Task: estimate the PBEsol result for CaIrGaAl [R3m].
Answer: intrinsic resistivity at 300 K 21.3 μΩ cm

Q: What does LDA give for TaVPt$_2$Al$_2$ [P-4m2]?
A: The bulk elastic modulus is 185 GPa.